Calculated properties

compound; space group; theory; remark; 300 K lattice-scattering resistivity in the basal plane [uOhm cm]; c-axis ρe-ph at room temperature [uOhm cm]; e-ph coupling constant; mean free path of electrons at room temperature [nm]
TiSi4TaC6; P3m1; r2SCAN; doubtful; 122.4; 5255; 0.724; 2.993